Simulation summary

Formula & Case & Theory & Remark & Result \\
\hline
a shorted capacitor of wurtzite Al0.67Sc0.33N (0001) between Si-ended NiSi2(111) electrodes & 8 cation planes thick, ordered alloy with zigzag chains of the rarer cation, fluorite-type NiSi2 strained to fit the film, abrupt single-domain model, polarized from bottom to top, with one N moved from the film's outermost layer into the electrode at the top interface, one per 83 Å², neutral cell, planes counted from the interface that the polarization points away from & r2SCAN+rVV10 & not checked against measurements & average Bader charge of the cations in cation plane 1 2.22 e; average Bader charge of the cations in cation plane 2 2.23 e; average Bader charge of the cations in cation plane 3 2.23 e; average Bader charge of the cations in cation plane 4 2.23 e; average Bader charge of the cations in cation plane 5 2.23 e; average Bader charge of the cations in cation plane 6 2.22 e \\
a shorted capacitor of monoclinic (P21/c) ZrO2 (001) between Ti-ended TiN(111) electrodes & 8 cation planes thick, clamped to the polar phase's lattice, twofold axis a along the polar phase's long axis, rock-salt TiN strained to fit the film, abrupt single-domain model, planes counted from an interface, mean of both sides & r2SCAN+rVV10 & not checked against measurements & average Bader charge of the cations in cation plane 1 2.01 e; average Bader charge of the cations in cation plane 2 2.66 e; average Bader charge of the cations in cation plane 3 2.67 e; average Bader charge of the cations in cation plane 4 2.67 e \\
ferroelectric o-phase (Pca21) Hf$_{0.5}$Zr$_{0.5}$O$_2$ (001) layer between two grounded O-terminated RuO$_2$ (100) contacts & 8 cation planes thick, ordered alloy, rutile RuO2 strained to fit the film, abrupt single-domain model, polarization counted from cubic fluorite, polarized from bottom to top, with one O vacancy in the outermost layer at the bottom interface, one per 79 Å², neutral cell, planes counted from the interface that the polarization points away from & r2SCAN+rVV10 & not checked against measurements; the film became distorted at an interface & average Bader charge of the cations in cation plane 1 2.64 e; average Bader charge of the cations in cation plane 2 2.67 e; average Bader charge of the cations in cation plane 3 2.67 e; average Bader charge of the cations in cation plane 4 2.67 e; average Bader charge of the cations in cation plane 5 2.67 e; average Bader charge of the cations in cation plane 6 2.67 e \\
ferroelectric t-BaTiO$_3$(001) (P4mm) between (001)-oriented platinum plates with no voltage across them & 9 cation planes thick, ending in BaO, fcc Pt strained to fit the film, abrupt single-domain model, planes counted from the interface that the polarization points away from & r2SCAN+rVV10 & not checked against measurements & average Bader charge of the cations in cation plane 1 1.51 e; average Bader charge of the cations in cation plane 2 2.26 e; average Bader charge of the cations in cation plane 3 1.57 e; average Bader charge of the cations in cation plane 4 2.28 e; average Bader charge of the cations in cation plane 5 1.57 e; average Bader charge of the cations in cation plane 6 2.28 e \\